When chalcopyrite CuBSe₂ (under uniaxial strain of -4.5% in the [001] direction, other dimensions fixed) is calculated with r²SCAN, the mean distance to the nearest neighbour is 2.132 Å, the shortest distance from Cu to its first shell of neighbours is 2.356 Å and the longest distance from Cu to its first shell of neighbours is 2.356 Å.
We ran r²SCAN on LiCu₂SbS₄ in I-42m (fixed LiCu₂BiS₄ cell) and found that its mean distance to the nearest neighbour is 2.355 Å and its mean distance from the Sb site to its 4 nearest neighbours is 2.422 Å.
When YSH in P-6m2 (+1.6% biaxial strain parallel to (11-20), zero out-of-plane strain) is calculated with r²SCAN, the mean distance to the nearest neighbour is 2.410 Å, the shortest distance from S to its first shell of neighbours is 2.885 Å and the longest distance from S to its first shell of neighbours is 2.909 Å.
We ran r²SCAN on B19 MoRh in Pmma (+3% shear strain between [100] and [001]) and found that its mean distance to the nearest neighbour is 2.672 Å, its shortest distance from Mo to its first shell of neighbours is 2.652 Å and its longest distance from Mo to its first shell of neighbours is 2.862 Å.
We ran r²SCAN on Ni₂C in P-62m (remark: doubtful) and found that its mean distance to the nearest neighbour is 1.946 Å.
We ran r²SCAN on LaTiBN in P4/nmm (fixed LaRuBN cell) and found that its mean distance to the nearest neighbour is 1.885 Å and its mean distance from the Ti site to its 4 nearest neighbours is 2.368 Å.
When Pb2TiNbO6 in P4/mmm (+2% biaxial strain in the (001) plane, other dimensions held) is calculated with r²SCAN, the mean distance to the nearest neighbour is 2.163 Å, the shortest distance from Nb to its first shell of neighbours is 2.015 Å and the longest distance from Nb to its first shell of neighbours is 2.041 Å.
When Ag₂GaBO₄ in I-4 (+1.5% biaxial strain parallel to (001), zero out-of-plane strain) is calculated with HSE06, the mean distance to the nearest neighbour is 1.777 Å, the shortest distance from Ag to its first shell of neighbours is 2.394 Å and the longest distance from Ag to its first shell of neighbours is 2.492 Å.
When SrZnOTe in P6₃mc (+1.5% biaxial strain parallel to (10-10), zero out-of-plane strain) is calculated with r²SCAN, the mean distance to the nearest neighbour is 2.240 Å, the shortest distance from Sr to its first shell of neighbours is 2.495 Å and the longest distance from Sr to its first shell of neighbours is 2.506 Å.
We ran r²SCAN on TaZrCrRu in P4mm (on the lattice of TaNbCrRu) and found that its mean distance to the nearest neighbour is 2.672 Å and its mean distance from the Zr site to its 14 nearest neighbours is 2.902 Å.
When Ca₂AuSb in Fm-3m (fixed Sr₂AuSb cell) is calculated with r²SCAN, the mean distance to the nearest neighbour is 3.416 Å and the mean distance from the Ca site to its 8 nearest neighbours is 3.416 Å.
We ran r²SCAN on LuNi₄Ge in F-43m (fixed LuNi₄Sn cell) and found that its mean distance to the nearest neighbour is 2.581 Å and its mean distance from the Ge site to its 16 nearest neighbours is 2.903 Å.